(2×1) reconstruction of clean Si(001), band of the wag of GeH2 bonded to Ge and Si (one mode per cell) at the reacting site after the step Ge2H6(g) → Ge2H5* + H* (at neighbouring atoms of two dimers in one row (bare Si and bare Si)), 2.4 nm² surface cell | rev-vdW-DF2 (remark: the product may have lower forms) | harmonic vibrational frequency 571 cm⁻¹